First-principles data

Pd5AuCu2 [I4/mmm]; PET-OMAD-S (machine-learned potential); formation energy per atom: -0.07 eV per atom
AuCu2 [#141], (001) surface, 11.5 Å thick layer; r²SCAN; E_surf: 1.16 J/m²
Fr2Na3Br5 [C2/m]; HSE12; theoretical smallest valence-to-conduction band gap at the same k-point: 5.237 eV
MgCd2ZnO4 [C2/m], In substituting for Cd, 1 in 8; r²SCAN; ΔE_sub: 0.02 eV
PrSn3, (111) thin film, ~8 Å thick; PBEsol; spin polarisation near the Fermi level: 73.92 %; highest spin moment of any atom: 2.152 μB
TiSn4Se10 [#12]; HSE06+D3; theoretical smallest valence-to-conduction band gap at the same k-point: 1.289 eV
HfTaSe3Te [#156], V_Se^{0} (site 1 of 3), 24-atom supercell, elemental reference states; r²SCAN (remark: doubtful: it includes the strain energy of another functional's geometry); defect formation energy: 3.94 eV
YZnRhGe2 [#119], (100) surface, 4.0 Å thick layer; AM05; work function: 3.63 eV
CaOF [#12], N_O, 1/8 substitution; rMS-RPBEl (remark: doubtful: it includes the strain energy of another functional's geometry); ΔE_sub: 3.15 eV
ZrTaSe2Te2 [#164], Ta_Te^{0}, 24-atom supercell; r2SCAN+D3(BJ); DOS near E_F (about ±0.4 eV): 0.429 states/eV per atom
ordered Mg0.25Zn0.75S [#8], Ga_Zn (site 1 of 3), 1/12 substitution; r2SCAN+D4 (remark: doubtful: the moment doesn't fit the electron count, so bands are partly filled on this k-mesh); net magnetic moment of the simulation cell (spin only): 0.778 μB; highest spin moment of any atom: 0.210 μB
HfNi2Si2 [#129], Zr_Hf, 1/8 substitution; HISS; DOS near E_F (about ±0.4 eV): 0.279 states/eV per atom
Sc4GaAl3N8 [#8], H_i^{0}, 32-atom supercell, elemental reference states; r²SCAN; defect formation energy: 2.03 eV
TiNb5Mo6 [#71], (001) surface, 20.3 Å thick layer; vdW-DF3-opt2; work function: 4.78 eV
Ti3WAl2C2 [#156], Al_C^{0} (next to 6 Ti), 32-atom supercell; AM05; DOS near E_F (about ±0.4 eV): 0.463 states/eV per atom
Mg2Zn2STe3 [Pm], neutral Te vacancy (site 2 of 3), 32-atom cell; HSE06; theoretical maximum bandgap in the neighbourhood of the Fermi energy: 2.408 eV; theoretical occupied-unoccupied gap: 2.408 eV
EuCuOSe [#129]; PBEsol; theoretical energy gap: 0.00 eV
AgBiSBr2 [#63], P_S, 1/6 substitution; r2SCAN+D3(BJ) (remark: doubtful); ΔE_sub: 1.51 eV
MnFe3Co3 [#42]; PBEsol; net spin moment: 1.97 μB per atom
ScAu2Si [#63]; PBEsol; formation energy per atom: -0.65 eV per atom
Ca2Cu4SiGe [#164], Li_Cu (next to 3 Cu and 3 Si), 1/16 substitution; MACE-MPA-0 (machine-learned potential); ΔE_sub: 0.07 eV
L12 MnPt3 [Pm-3m], (311) surface, 3.5 Å film; PBEsol; E_surf: 2.34 J/m²
TiCo2Al2 [R3m], (11-20) surface, 6.9 Å film; r²SCAN (remark: doubtful); work function: 3.81 eV
RuCoNiAl [#119], (100) surface, 3.6 Å thick layer; HSE06; theoretical energy gap: 0.00 eV